Simulation summary

## InGa₂P₃ [P3m1], +1.5% biaxial strain in the (0001) plane
PET-OMAD-S (machine-learned potential) results
volume: 22.3 Å³ per atom

## TaTi2C2Si [P-6m2]
AM05 results
volume: 12.0 Å³ per atom